{"formula": "SrTiO3", "sg": "Pm-3m", "case": "cubic perovskite structure, in shear on (001) along [100], other stresses relaxed", "xc": "r2SCAN", "remark": "in r2SCAN the structure is unstable, or nearly so, even before it's strained", "distance between the Sr-O neighbours that the load stretches most (at 0% shear strain) [Å]": 2.762, "distance between the Sr-O neighbours that the load stretches most (at 1.4% shear strain) [Å]": 2.782, "distance between the Sr-O neighbours that the load stretches most (at 3.5% shear strain) [Å]": 2.811, "distance between the Sr-O neighbours that the load stretches most (at 7% shear strain) [Å]": 2.861, "distance between the Sr-O neighbours that the load stretches most (at 10.5% shear strain) [Å]": 2.913, "distance between the Sr-O neighbours that the load stretches most (at 14% shear strain) [Å]": 2.966}